Crystal; Space group; Case; Theory; Result
tetragonal Ge4Ir3Na4Ru (001) surface; P-42m; sites: 1; RPA, on RPBE's structures; "ΔE_H* (RPA) -0.31 eV; RPA adsorption energy of CO -0.09 eV; RPA adsorption energy of H relative to that of CO -0.22 eV"
tetragonal Cu2PdZn (111) surface; P4/mmm; sites: 1; RPA, on RPBE's structures; ΔE_H* (RPA) -0.41 eV
tetragonal Mn3Pt (001) surface; P-4m2; -; RPA, on RPBE's structures; ΔE_H* (RPA) -0.37 eV
tetragonal AlPt2Zn (112) surface; I4/mmm; sites: 1; RPA, on RPBE's structures; ΔE_H* (RPA) -0.30 eV